At the PBE+D3(BJ) level, P_Se (next to 3 Pt) in SnPtSe4 [P-3m1] (6.25% P) shows a lattice parameter a of 3.818 Å, a lattice parameter c of 10.48 Å, an average bond length at the dopant site (3 nearest neighbors) of 2.401 Å and a volumetric strain based on volume per atom of -2.163 %. At the GGA-PBE level, Mg2Zn2Sn3GeO12 [R3] shows a calculated bandgap of 1.95 eV.